First-principles data

Ga3Al9O16N2 (P1), far pair / MACE-MPA-0 (machine-learned potential) / energy of the pair relative to the two isolated defects: 0.776 eV
Si5PC2 (Cm), close pair / PET-OMAD-S (machine-learned potential) / energy of the pair relative to the two isolated defects: -0.881 eV
B11SiAs2 (P1), far pair / PET-MAD-S 1.6+D3(BJ) (machine-learned potential) (remark: doubtful: the cells may differ in a second way, such as a distortion that only some of them made, so their differences needn't come from the stated change) / energy of the pair relative to the two isolated defects: 1.577 eV
Si9C8As (Cm), close pair / GFN1-xTB (tight binding) / energy of the pair relative to the two isolated defects: -1.791 eV